Calculated properties

We ran HSE06 on BaHfBi2O8 (C2/m) and found that its density is 7.453 g/cm³, its mean distance to the nearest neighbour is 2.070 Å, its lattice constant a is 8.094 Å, its lattice constant b is 6.593 Å, its lattice constant c is 7.376 Å and its β of the conventional cell is 102.7 °.

We ran GGA-PBEsol on Cd5HgSe4Te2 (P3m1) and found that its density is 6.089 g/cm³, its mean distance to the nearest neighbour is 2.681 Å, its lattice constant a is 4.406 Å, its lattice constant c is 21.64 Å and its mean distance from the Hg site to its 4 nearest neighbours is 2.675 Å.

When Au3PTe2S2 (Pc) is calculated with GGA-PBEsol, the density is 7.595 g/cm³, the mean distance to the nearest neighbour is 2.280 Å, the lattice constant a is 6.498 Å, the lattice constant b is 7.006 Å, the lattice constant c is 10.86 Å and the β of the conventional cell is 123.6 °.

When Co4Pd5 (I4/mmm) is calculated with GGA-PBEsol, the density is 10.99 g/cm³, the mean distance to the nearest neighbour is 2.486 Å, the lattice constant a is 7.870 Å, the lattice constant c is 3.747 Å and the mean distance from the Pd site to its 12 nearest neighbours is 2.665 Å.

We ran GGA-PBEsol on Fe4CoSi2 (R-3m) and found that its density is 7.569 g/cm³, its mean distance to the nearest neighbour is 2.368 Å, its lattice constant a is 3.891 Å, its lattice constant c is 16.99 Å and its mean distance from the Si site to its 14 nearest neighbours is 2.558 Å.

When Hf2TiCrN4 (P2/m) is calculated with r²SCAN, the density is 10.21 g/cm³ and the mean distance to the nearest neighbour is 2.166 Å.

When Ni2Ru3 (Immm) is calculated with r²SCAN, the density is 11.24 g/cm³, the mean distance to the nearest neighbour is 2.508 Å, the lattice constant a is 2.629 Å, the lattice constant b is 3.689 Å, the lattice constant c is 12.82 Å and the mean distance from the Ru site to its 12 nearest neighbours is 2.612 Å.

When Ga2AlTe4 (C2) is calculated with GGA-PBEsol (remark: doubtful: the cells may differ in a second way, such as a distortion that only some of them made, so their differences needn't come from the stated change), the density is 5.293 g/cm³ and the mean distance to the nearest neighbour is 2.659 Å.

When V2CuAl2Ga (I4/mmm) is calculated with GGA-PBEsol, the density is 5.931 g/cm³, the mean distance to the nearest neighbour is 2.636 Å, the lattice constant a is 3.754 Å, the lattice constant c is 22.98 Å and the mean distance from the V site to its 14 nearest neighbours is 2.844 Å.

We ran r²SCAN on Cu4Hf2Te5S (Cm) and found that its density is 7.361 g/cm³, its mean distance to the nearest neighbour is 2.538 Å, its lattice constant b is 4.029 Å, its lattice constant c is 7.269 Å, its β of the conventional cell is 98.48 ° and its mean distance from the Hf site to its 9 nearest neighbours is 2.903 Å.

In the lab, TaTe2 (monoclinic, C2/m) shows a density of 9.4 g/cm³ (298 K). We ran r²SCAN+D3(BJ) on tantalum ditelluride (TaTe2) (Pa-3) and found that its density is 9.137 g/cm³, its mean distance to the nearest neighbour is 2.801 Å, its lattice constant a is 6.819 Å and its shortest distance from Ta to another atom is 2.801 Å.

Measurements on unstrained LaAlO3 (pseudocubic perovskite, R-3c) find a density of 6.51 g/cm³ (single crystal, 298 K). When cubic lanthanum aluminate (Pm-3m) (+2% biaxial strain parallel to (001)) is calculated with r²SCAN, the density is 6.393 g/cm³, the mean distance to the nearest neighbour is 2.055 Å, the shortest distance from O to its first shell of neighbours is 1.865 Å, the longest distance from O to its first shell of neighbours is 1.930 Å and the strain normal to the (001) plane is -1.427 %.

We ran r²SCAN on In4AlSb4As (R3m) and found that its density is 5.325 g/cm³, its mean distance to the nearest neighbour is 2.730 Å, its lattice constant a is 4.522 Å, its lattice constant c is 55.38 Å and its mean distance from the Sb site to its 4 nearest neighbours is 2.786 Å.

When Si2C3 (Imma) is calculated with r²SCAN+D3(BJ), the density is 2.787 g/cm³, the mean distance to the nearest neighbour is 1.662 Å, the lattice constant a is 2.507 Å, the lattice constant b is 20.21 Å, the lattice constant c is 4.336 Å and the mean distance from the Si site to its first shell of neighbours is 1.946 Å.

We ran r²SCAN on Au2ZnSiS2Te2 (C2) and found that its density is 6.785 g/cm³, its mean distance to the nearest neighbour is 2.326 Å, its lattice constant a is 13.68 Å, its lattice constant b is 5.944 Å, its β of the conventional cell is 110.9 ° and its mean distance from the Au site to its 4 nearest neighbours is 2.825 Å.

When GeH3Cl (Cmc21) is calculated with HSE06+D3, the density is 2.171 g/cm³, the mean distance to the nearest neighbour is 1.651 Å, the lattice constant a is 7.239 Å, the lattice constant b is 5.597 Å, the lattice constant c is 8.389 Å and the mean distance from the Ge site to its 3 nearest neighbours is 1.515 Å.

When Cd3LaZr2 (P4/mmm) is calculated with r²SCAN, the density is 7.767 g/cm³, the mean distance to the nearest neighbour is 3.117 Å, the lattice constant a is 3.238 Å, the lattice constant c is 13.43 Å and the mean distance from the Cd site to its 12 nearest neighbours is 3.216 Å.

We ran HSE06 on Sr2CN2H2 (P-3m1) and found that its density is 3.032 g/cm³, its mean distance to the nearest neighbour is 1.956 Å, its lattice constant a is 4.055 Å, its lattice constant c is 8.356 Å and its mean distance from the H site to its 10 nearest neighbours is 2.808 Å.

We ran r²SCAN on Pb2ZrSnO6 (P4/mmm) and found that its density is 8.537 g/cm³, its mean distance to the nearest neighbour is 2.216 Å, its lattice constant a is 4.134 Å, its lattice constant c is 8.197 Å and its mean distance from the Zr site to its 6 nearest neighbours is 2.072 Å.

We ran GGA-PBEsol on GdRhP (I41md) and found that its density is 8.786 g/cm³, its mean distance to the nearest neighbour is 2.541 Å, its lattice constant a is 3.943 Å, its lattice constant c is 14.15 Å and its mean distance from the Gd site to its 12 nearest neighbours is 3.044 Å.

When Sc2CoSnGe (C2/m) is calculated with r²SCAN, the density is 6.108 g/cm³, the mean distance to the nearest neighbour is 2.551 Å, the lattice constant a is 10.01 Å, the lattice constant b is 4.092 Å, the lattice constant c is 9.936 Å and the β of the conventional cell is 114.7 °.

When Cu2CdSnS2Se2 (Amm2) is calculated with HSE06, the density is 5.214 g/cm³, the mean distance to the nearest neighbour is 2.412 Å, the lattice constant a is 8.128 Å, the lattice constant b is 8.126 Å and the lattice constant c is 11.19 Å.

We ran r²SCAN on Cr5Se4 (I4/m) (remark: doubtful: a missing or small moment may come from starting with too little spin, or none) and found that its density is 6.609 g/cm³, its mean distance to the nearest neighbour is 2.445 Å, its lattice constant a is 8.917 Å, its lattice constant c is 3.640 Å and its mean distance from the Cr site to its first shell of neighbours is 2.475 Å.

When FrKLuAgCl6 (F-43m) is calculated with HSE06, the density is 4.124 g/cm³, the mean distance to the nearest neighbour is 2.843 Å, the lattice constant a is 10.69 Å and the mean distance from the Lu site to its 6 nearest neighbours is 2.588 Å.

We ran r²SCAN on RbNaZn3O4 (Cm) and found that its density is 4.946 g/cm³, its mean distance to the nearest neighbour is 2.069 Å, its lattice constant a is 11.86 Å, its lattice constant b is 3.423 Å, its lattice constant c is 8.368 Å and its β of the conventional cell is 133.2 °.

When Ti6Cd2P (P-62m) is calculated with r²SCAN, the density is 5.767 g/cm³, the mean distance to the nearest neighbour is 2.629 Å, the lattice constant a is 7.410 Å, the lattice constant c is 3.288 Å and the mean distance from the Cd site to its 9 nearest neighbours is 2.865 Å.

When Ti3Nb2Ru3 (Cmmm) is calculated with r²SCAN, the density is 8.508 g/cm³, the mean distance to the nearest neighbour is 2.688 Å, the lattice constant a is 6.275 Å, the lattice constant b is 8.746 Å, the lattice constant c is 4.499 Å and the mean distance from the Ti site to its first shell of neighbours is 2.859 Å.

When Mo4NiGaS8 (F-43m) is calculated with GGA-PBEsol, the density is 5.396 g/cm³, the mean distance to the nearest neighbour is 2.222 Å, the lattice constant a is 9.817 Å and the mean distance from the Mo site to its 6 nearest neighbours is 2.454 Å.

When Ga2AlN3 (C222) is calculated with HSE06, the density is 5.228 g/cm³, the mean distance to the nearest neighbour is 1.910 Å, the lattice constant a is 4.454 Å, the lattice constant b is 13.36 Å and the lattice constant c is 4.450 Å.

As measured, Sb (hexagonal, R-3m) has a density of 6.684 g/cm³ (298 K). We ran r²SCAN+D3(BJ) on antimony (Sb) (C2/m) and found that its density is 6.583 g/cm³, its mean distance to the nearest neighbour is 2.906 Å, its lattice constant a is 7.497 Å, its lattice constant b is 4.308 Å, its lattice constant c is 4.552 Å and its β of the conventional cell is 123.3 °.

When SrZrSO6 (P312) is calculated with HSE06, the density is 4.348 g/cm³, the mean distance to the nearest neighbour is 1.810 Å, the lattice constant a is 5.102 Å, the lattice constant c is 5.200 Å and the mean distance from the S site to its 6 nearest neighbours is 1.666 Å.

When HfFe4Co (F-43m) is calculated with r²SCAN, the density is 9.696 g/cm³, the mean distance to the nearest neighbour is 2.538 Å, the lattice constant a is 6.809 Å and the mean distance from the Co site to its 16 nearest neighbours is 2.853 Å.